Calculated properties

wurtzite AlN co-doped with Mg (8.33% of cation sites) and Ti (8.33% of cation sites) ((0001) film at -2% biaxial strain, one quasi-random Al40Mg4Ti4N48 cell, uniform polarization reversal through the layered hexagonal structure) was studied in DFT (LDA) (remark: the same calculation in r2SCAN+rVV10 missed its lab check; real films switch at far lower fields), where its forward-switching intrinsic Ec, from the steepest gradient of the energy–polarization path equals 38.2 MV/cm and its intrinsic Ec from the steepest slope of the path (backward) equals 36.6 MV/cm.
Within RPBE ΔSCF on r²SCAN+rVV10 geometries, an F atom (bonded to 3 Ta of the surface; one of 2 alike) of reacted WF6 (split into F4W (on Ta) and 2 × F (on Ta)) on bare Ta(110) (coverage 0.81 per nm²) (remark: not checked against measurements; other products may be lower) is found to have a BE(F 1s) + Φ(adsorbate-free surface) − BE(F 1s, F bonded to W in WF6 gas) of -3.13 eV.
Within r²SCAN ΔSCF on r²SCAN+rVV10 geometries, a surface In atom (bonded to 5 O, and to Cl of the adsorbate; 0.9 Å below the adsorbate-free surface's top heavy atom; one of 2 alike) beside reacted Cl2 (split into Cl (on O) and Cl (on In)) on In2O3(111) (bixbyite, clean surface) (coverage 0.56 per nm²) (remark: its lab check passed, but had no case like this; its calibration, in a metal, may not carry over; other products may be lower) is found to have a BE(In 3d5/2) relative to E_vac of the surface prior to adsorption (single-line experimental calibration) of 449.60 eV.
the reaction Ir(hfac)(CO)2* + O* → Ir(hfac)(CO)* + CO2* on Ir(100) (hfac: hexafluoroacetylacetonate) was studied in RPBE//rev-vdW-DF2 (remark: this method puts whole depositions too far uphill; a bond is so stretched that an adsorbate may be little more than its pieces), where its energy change of the surface reaction, each species adsorbed on its own equals 0.34 eV.
Within rev-vdW-DF2, an ordered monolayer of the phosphonic acid C7H9O3P (R-PO(OH)2 → RPO3H* + H*, R = benzyl, H* on a surface anion) on pristine (10-10) face of AlN (2.59 molecules per nm², 2 per cell) (remark: not checked against measurements; protons moved, so the layer isn't quite the equation's product) is found to have a reaction energy per molecule relative to the uncoated surface and gas-phase molecules (negative = favorable) of -7.00 eV and a monolayer formation energy per unit area from the uncoated surface and the gas (negative if favourable) of -18.1 eV/nm².
Within RPBE, a single Zn adatom at a type-A step edge (square microfacet) of Ru(0001) (remark: the same calculation in r2SCAN+rVV10 missed its lab check on metal adatoms) is found to have an adatom binding energy at the foot of the step, relative to the free atom (negative if bound) of -1.858 eV.
an O vacancy with added H near the interface of amorphous HfO2 on amorphous Al2O3 (1.9 Å into the amorphous HfO2 from interface 1) was studied in DFT-r2SCAN (remark: one site in one model; a metastable level in HSE06; the same calculation in HSE06 missed its lab check), where its (+1/0) charge transition level above the a-HfO2 VBM equals 3.52 eV and its (0/-1) charge transition level above the a-HfO2 VBM equals 3.45 eV.
Within HSE06 on r²SCAN geometries, an O atom (neighbours Zn at 1.92 Å (which has 3 O), Zn at 1.99 Å (4 O), Zn at 2.00 Å (4 O), Zn at 2.06 Å (3 O); 2.91 Å from the defect) at an O vacancy holding two H (charge 0; as two H on metals; the missing O was bonded to 2 Ga and 1 Zn; nearest metals Ga at 1.8 Å, Zn at 2.0 Å, Ga at 2.8 Å, Zn at 3.2 Å and Zn at 3.3 Å) in amorphous Ga-Zn-O with Ga:Zn = 1:5 (remark: such values missed their lab check; a learned potential made the glass; includes a lasting rearrangement of the glass; the sign means little, as η is near 1) is found to have a ¹⁷O quadrupole coupling constant (C_Q) of -2.26 MHz and an asymmetry parameter of the nuclear quadrupole interaction of 0.98.